{"formula": "HfZrO4", "sg": "Pc", "case": "Al on Hf's site next to Y on Zr's site, polar orthorhombic phase, Hf and Zr in alternate (001) planes, charge -1, spin 1/2, about C1 symmetry, nucleus: Hf with 7 O at 2.02 to 2.37 Å, 2.37 Å from the atom with the most spin", "xc": "DD-PBE0 on HSE06 geometries", "remark": "this charge is never the stable one; the isotropic part lacks core polarization", "A_iso(¹⁷⁷Hf) [MHz]": -11.9, "axial part (A∥ − A_iso)/2 of the ¹⁷⁷Hf hyperfine tensor [MHz]": -0.34}
{"formula": "O vacancy with added H near the amorphous ZrO2/amorphous Al2O3 interface", "case": "at a depth of 1.8 Å in amorphous ZrO2 from interface 1", "xc": "HISS", "remark": "one site in one model; shallow levels aren't counted; the passivant doesn't stay bonded at the defect; its depth differs with its charge", "preferred charge state for a Fermi level at the valence band top of amorphous ZrO2 [e]": 3, "stable defect charge for the Fermi level at the bottom of the conduction band of amorphous ZrO2 [e]": 1}
{"formula": "ZnO (P63mc) with Mn on 2.78% of the Zn sites (1.2×10²¹ cm⁻³)", "case": "periodic array of neutral dopants, at the undoped r2SCAN lattice, no spin-orbit coupling", "xc": "LAK on r2SCAN geometries", "remark": "not checked against measurements", "shift of the valence band maximum on doping, referenced to the host atomic cores [eV]": -0.054, "retained spectral weight at the valence band maximum (VBM) [%]": 82, "VBM weight on Mn [%]": 1.7, "energy of the minority-spin valence band edge relative to the majority-spin edge [eV]": 0.047, "doping-induced conduction band edge shift (aligned at the host cores) [eV]": 0.033, "spectral weight retained by the conduction band edge [%]": 99}
{"formula": "Hf", "sg": "No. 194", "case": "solute Os atoms", "xc": "optB86b-vdW on r2SCAN geometries", "remark": "the same calculation in r2SCAN missed its lab check on differences between solutes", "equilibrium vacancy-mechanism diffusion activation energy Q, measured from its lowest-energy site [eV]": 3.12}
{"formula": "Cd-doped layered hexagonal ZnS (25% of cation sites, layers held flat)", "case": "zero pressure, one Zn36Cd12S48 SQS", "xc": "r2SCAN+rVV10", "effective coordination number of zinc": 3.4, "mean Zn bond length [Å]": 2.315, "effective coordination number of cadmium": 4.2, "mean Cd bond length [Å]": 2.553, "effective coordination number of sulfur": 3.4, "mean S bond length [Å]": 2.360}
{"formula": "gas-phase TS for protolytic formation of SnF2 from SnClF and HF with release of HCl", "case": "reaction path with spin multiplicity 1", "xc": "ωB97X-D3(BJ)", "imag. freq. (abs. value) [cm-1]": 325, "sum of Hirshfeld charges on the atoms of the first reactant [e]": 0.13}
{"formula": "the reaction Ru(dmbd)(CO)3(g) + 5/4 CH3OH(g) → Ru(s) + 5/4 dmbd(g) + 3/2 CO2(g) + 5/4 HCHO(g)", "case": "dmbd: 2,3-dimethylbutadiene", "xc": "optB88-vdW//rev-vdW-DF2", "remark": "this method missed its lab check, putting depositions too far uphill", "reaction energy from total electronic energies [eV]": 0.51, "ΔG at 200 °C with each gas at 1 bar [eV]": -0.65, "ΔG at 300 °C with each gas at 1 bar [eV]": -0.87, "ΔG at 400 °C with each gas at 1 bar [eV]": -1.08}
{"formula": "interstitial Al in amorphous GeSe", "case": "charge state q = +1, arithmetic mean over cells", "xc": "r2SCAN+rVV10 on r2SCAN geometries", "remark": "not checked against measurements; a learned potential made the glass; a lower path may be missing", "migration barrier over 10 Å from the lowest-energy site [eV]": 1.85}
{"formula": "rutile TiO2", "sg": "No. 136", "case": "Rh substitutional on Ti (RhTi), charge +1, spin 1, about Cs symmetry, nucleus: O with 2 Ti at 1.95 to 1.96 Å and 1 Rh at 1.99 Å, 1.99 Å from the atom with the most spin", "xc": "HSE06", "Fermi contact hyperfine coupling a_iso of ¹⁷O [MHz]": 0.49, "A_dip(¹⁷O) (A∥ = A_iso + 2A_dip) [MHz]": -3.00, "C_Q(¹⁷O) [MHz]": -4.33, "η_Q": 0.42, "integrated spin magnetization in the atom's Voronoi volume [electrons]": 0.060, "p-projected spin magnetization within the atom's PAW sphere [electrons]": 0.044}
{"formula": "SiH2(NHtBu)2 adsorbed on bare β-Si3N4(0001)", "case": "coverage 0.67 per nm², reacted: split into SiC8H19N2 (on N and Si), H (on Si) and 2 × H (on N), 1 Si-H and 2 N-H bonds opened", "xc": "HSE06-D3//r2SCAN+rVV10", "remark": "not checked against measurements; the surface is metastable, as it has a lower form; other products may be lower", "energy of reactive adsorption from the gas phase, negative for exothermic adsorption [eV]": -7.37}
{"formula": "amorphous SiO2 with 4.1 OH/nm²", "case": "band of the Hf-Cl stretch of Cl bonded to Hf (one mode per cell) at the reacting site before the step (O)2HfCl2* + H2O → (O)2HfCl(OH)* + HCl (earlier: HfCl4 binds at O-H and loses Cl as HCl, then the grafted group loses Cl as HCl to another O-H), 1.5 nm² supercell", "xc": "r2SCAN+rVV10", "remark": "not checked against measurements; one small patch, and a learned potential made the glass; less sure, as it couples to atoms that were held", "per-cell infrared absorption intensity for light polarized normal to the surface [km/mol]": 43}
{"formula": "amorphous indium gallium zinc oxide with an atomic ratio of In:Ga:Zn = 1:3:6", "case": "O atom (bonded to 4 Zn; 2.82 Å from the defect) at interstitial H (charge -1; as a hydroxyl; nearest metals Zn at 2.4 Å, Ga at 2.4 Å, Ga at 2.6 Å, Ga at 2.8 Å and Zn at 3.1 Å)", "xc": "r²SCAN", "remark": "such values missed their lab check; a learned potential made the glass; metals trap two of the electrons, and in HSE06 such forms are almost never as stable as charge +1", "nuclear quadrupole coupling constant C_Q of ¹⁷O [MHz]": -1.87, "asymmetry parameter η of the electric field gradient tensor": 0.67}
{"formula": "Ga-Zn-O in the amorphous phase (Ga:Zn at. ratio 2:1)", "case": "Ga atom (bonded to 5 O; 3.45 Å from the defect) at interstitial H (charge +1; as a hydroxyl; nearest metals Ga at 2.4 Å, Ga at 2.5 Å, Zn at 2.5 Å, Ga at 2.6 Å and Ga at 3.4 Å)", "xc": "r²SCAN", "remark": "not checked against measurements; a learned potential made the glass; includes a lasting rearrangement of the glass; without the cell's charged background, about 0.2 eV higher per unit of positive charge; with the core hole its sign may differ", "initial-state ΔBE(Ga 1s) vs. the Ga mean in the defect-free film [eV]": 0.11, "Ga 1s binding energy shift in the initial-state approximation, relative to the same atom without the defect [eV]": 0.03}
{"formula": "the product complex of the gas-phase ligand exchange Co(CH2CHCH2)(CO)3 + SiH(CH3)3 → CoH(CO)3 + Si(CH2CHCH2)(CH3)3", "case": "singlet", "xc": "ωB97X-D3(BJ)", "separation of the silicon and carbon atoms between which the reaction forms a bond [Å]": 1.89, "Si-C MBO (bond formed on reaction)": 1.03}
{"formula": "amorphous In-Zn oxide (In:Zn = 5:1)", "case": "O atom (bonded to 4 In at 2.12 to 2.39 Å), defect-free, quenched sample 3", "xc": "r²SCAN", "remark": "such values missed their lab check; a learned potential made the glass; the sign means little, as η is near 1", "nuclear quadrupole coupling constant C_Q of ¹⁷O [MHz]": 2.68, "asymmetry parameter η of the electric field gradient tensor": 0.99}
{"formula": "the reaction AlCl2I* → AlCl2* + I* on Al-terminated D023-ZrAl3(110)", "xc": "rev-vdW-DF2", "remark": "this method puts whole depositions too far uphill", "ΔE_rxn (species adsorbed separately) [eV]": -0.12}
{"formula": "V_As near the Al2O3/As-terminated In0.5Ga0.5As(001) interface", "case": "d = 3.8 Å from interface 1 on the In0.5Ga0.5As side, upper In0.5Ga0.5As (001) face with As termination contacting Al2O3, 2×Ga + 2×In coordination", "xc": "TASK", "remark": "one site in one model; the defect moves or rebonds away from this site; includes a wider rearrangement of the stack; not converged with the cell's size; the same calculation in HSE06 missed its lab check", "(-1/-3) charge transition level above the VBM of In0.5Ga0.5As [eV]": 0.28}
{"formula": "ZrN", "sg": "Fm-3m", "case": "Fe on N's site", "xc": "r²SCAN", "remark": "not checked against measurements", "Fe impurity formation energy, referenced to bulk Fe and N2 [eV]": 6.50}
{"formula": "unpassivated InP(110) surface", "case": "etch step (*Cl)(*PCl)InCl2 → the surface without it + InCl3(g) (InCl3 leaving; once the site has reacted with 3 Cl2), surface unit cell of 1.47 nm²", "xc": "r2SCAN+rVV10", "remark": "not checked against measurements; a lower path may exist; it's only for a move to another site; the saddle may be that of another motion", "barrier height [eV]": 0.57, "energy barrier of the back reaction from the adsorbed products [eV]": 0.57, "overall barrier including desorption (largest rise from any state to a later one) [eV]": 1.67}
{"formula": "substitutional silicon on an tantalum site in a-Ir45Ta55", "case": "mean of the per-site values", "xc": "PBEsol on r2SCAN geometries", "remark": "not checked against measurements; a learned potential made the glass; only 2 sites gave a value", "site-substitution energy against elemental bulk Si and Ta [eV]": -0.85}
{"formula": "Zr–O cleavage reaction Zr(OSiH3)2(OH)–OSiH3 + H2O2 in water (zirconium silicate cluster model, O–O bond unbroken)", "case": "explicit solvation by 3 further H2O, 1 mol dm⁻³ etchant, mechanism in which the metal first coordinates the new ligand", "xc": "r2SCAN-D4/SMD//B3LYP-D4", "remark": "this method missed its lab check; includes the metal's uptake of water; the metal may hold too few waters; forms with a further bridge, which can be much lower, were left out", "Gibbs free energy of the third intermediate (bond intact, new non-water ligand on the metal) relative to the separated reactants at 25 °C [kJ mol⁻¹]": -27.5, "ΔG(TS4) vs. separated reactants (Zr–O cleavage, 25 °C) [kJ mol⁻¹]": -3.3, "G(product complex) − G(separated reactants) at 25 °C [kJ mol⁻¹]": -22.7}
{"formula": "the aqueous cleavage of the Ge-Ge bond of GeH2(GeH3)-GeH3 (a cluster model of germanium) by HF2⁻", "case": "6 further explicit waters, etchant at 1 mol/L, direct path with no adduct", "xc": "ωB97M-V/C-PCM//B3LYP-D4", "remark": "this method missed its lab check", "free energy of the pre-reaction complex with respect to the isolated reactants at 25 °C [kJ mol⁻¹]": 48.5, "free energy at 25 °C of the bond-cleaved intermediate with a new group on the centre, relative to the isolated reactants [kJ mol⁻¹]": 158.8, "ΔG of TS2 vs. separated reactants (H transfer, 25 °C) [kJ mol⁻¹]": 168.2, "G(product complex) − G(separated reactants) at 25 °C [kJ mol⁻¹]": 40.2}
{"formula": "In-Zn-O in the amorphous phase (In:Zn at. ratio 1:1)", "case": "O atom (bonded to 2 In and 2 Zn; 3.37 Å from the defect) at interstitial H (charge -1; as a hydroxyl; nearest metals Zn at 2.4 Å, Zn at 2.5 Å, Zn at 2.6 Å, Zn at 2.8 Å and In at 3.3 Å)", "xc": "LAK on r2SCAN geometries", "remark": "such values missed their lab check; a learned potential made the glass; it may ionize in a larger cell; metals trap two of the electrons, and in HSE06 such forms are almost never as stable as charge +1", "nuclear quadrupole coupling constant C_Q of ¹⁷O [MHz]": -0.97}
{"formula": "bare Cu(111)", "case": "band of the umbrella of CH3 bonded to Si (3 modes per cell) at the reacting site after the step SiMe3(NMe2) → SiMe3* + NMe2*, 0.9 nm² cell", "xc": "rev-vdW-DF2", "remark": "not checked against measurements; the product may have lower forms", "per-cell infrared absorption intensity for light polarized normal to the surface [km/mol]": 0.6}
{"formula": "amorphous indium gallium zinc oxide with an atomic ratio of In:Ga:Zn = 1:4:1", "case": "O atom (bonded to 3 Ga at 1.84 to 1.91 Å) (the 2nd highest in coupling of 3 such), pristine, quenched model 4", "xc": "r²SCAN", "remark": "such values missed their lab check; a learned potential made the glass", "nuclear quadrupole coupling constant C_Q of ¹⁷O [MHz]": 6.05, "asymmetry parameter η of the electric field gradient tensor": 0.31}
{"formula": "Si-N bond scission by aqueous H3PO4 in Si(NH2)2(OH)-NHSiH3 (a model cluster for Si3N4)", "case": "4 additional explicit water molecules, 1 M etchant, associative mechanism", "xc": "PBE0-D3(BJ)/SMD//B3LYP-D4", "remark": "this method missed its lab check; probably overstates the barrier, as another protonated group would leave first; ωB97M-V's Si-N barriers are far below those from measured etch rates", "activation free energy at 25 °C (largest rise from the reactants or any earlier minimum) [kJ mol⁻¹]": 35.8, "lg(k/s⁻¹) per bond from Eyring theory at 25 °C and c(etchant) = 1 mol/L": 6.5}
{"formula": "clean Si0.5Ge0.5(100)-p(2×2) with buckled dimers", "case": "C atom (bonded to 3 C and Ru) of intact adsorbed Ru(EtCp)2, areal coverage of 0.82 per square nanometer", "xc": "r2SCAN ΔSCF on r2SCAN+rVV10 geometries", "remark": "not checked against measurements; one random arrangement of the alloy; partly dissociated, with a bond stretched by over 18%; less sure, as electrons probably drifted into a level that the hole pulls down", "core-level C 1s binding-energy shift (relative to C bonded to 3 C and Ru in gaseous Ru(EtCp)2) [eV]": 0.11, "final-state (screening) part of the C 1s shift (relative to C bonded to 3 C and Ru in gaseous Ru(EtCp)2) [eV]": -1.73}
{"formula": "beta-Ga2O3", "sg": "C2/m", "case": "Ir on Ga's site, on the Ga site with 6 O neighbours at a mean 2.00 Å, net spin 2 μB at charge +2 and 1 μB at charge +1", "xc": "r²SCAN", "remark": "such barriers missed their lab check, and real ones can be far lower", "classical barrier to electron trapping by the defect in charge state +2, from configuration-coordinate curves [eV]": 1.14, "Marcus barrier height for electron trapping at the defect with charge +2 [eV]": 1.26}
{"formula": "AlN(10-10) with one OH on each surface Al atom and one H on each surface N atom", "case": "In atom (in C2H6In; bonded to 2 C, and to 2 O of the surface) of the adsorbed product of the step O-H* + InMe3 → O-InMe2* + CH4, areal coverage of 1.08 per square nanometer", "xc": "PBEsol ΔSCF on r2SCAN+rVV10 geometries", "remark": "its lab check passed, but had no case like this; the surface is metastable, as it has a lower form; its calibration, in a metal, may not carry over; the product may have lower forms", "E_B(In 3d5/2) (adsorbate-free surface E_vac = 0, calibrated to one experimental line) [eV]": 449.18}
{"formula": "reaction Al(CH3CH(CH2)CH3)(dmap)* → Al(CH3CH(CH2)CH3)* + dmap* on Al-terminated Ni2Al3(10-11)", "case": "dmap: 1-dimethylamino-2-propoxide", "xc": "harmonic transition-state theory on rev-vdW-DF2", "remark": "this method missed its lab check on barriers; DFT didn't follow the whole path", "log10(k_f/s⁻¹) at 200 °C": 3.8, "log10(k_f/s⁻¹) at 300 °C": 5.4, "log10(k_f/s⁻¹) at 400 °C": 6.5, "lg(k_rev/s⁻¹) at 300 °C, site-normalised, unit coverages": 3.8}
{"formula": "Ir", "sg": "No. 225", "case": "Ar randomly substituted for Ir, concentration of 2.9 per 100 host sites, no thermal vibrations, isotropic average", "xc": "r2SCAN + Kubo-Greenwood on PBEsol geometries", "residual electrical resistivity [μΩ-cm]": 15.7, "residual resistivity per unit defect concentration [μΩ cm per % of sites]": 5.4}
{"formula": "rearranged form of bare monoclinic HfO2(001)", "case": "one impact of a neutral 25 eV Ar atom, incident along the normal, on a line that passes 1.65 Å from O 0.1 Å below the top and 1.17 Å from O 1.7 Å below the top, slab at 0 K, depths below the host's highest atom, negative above it", "xc": "r2SCAN molecular dynamics", "remark": "the total energy wasn't well conserved; one trajectory, not a mean", "potential energy gain after 1.2 fs [eV]": -0.02, "potential energy gain after 7.1 fs [eV]": 0.06, "potential energy gain after 13 fs [eV]": 0.66, "potential energy gain after 19 fs [eV]": 2.41, "potential energy gain after 25.2 fs [eV]": 3.89, "potential energy gain after 31.8 fs [eV]": 6.56}